3C-SiC, Ba_Si center, defect charge +2, spin magnetic moment 4 μB by GGA-PBEsol → Ba-C bond length (4 nearest C atoms) 2.38 angstrom, harmonic barium–carbon stretch constant for the 4 closest carbon atoms 6.9 eV/Å²